We ran HSE on tetragonal LaCuGa<sub>2</sub>Al (No. 119) and found that its lowest optical-branch frequency at the BZ center (negative for an imaginary mode) is 70.54 cm⁻¹.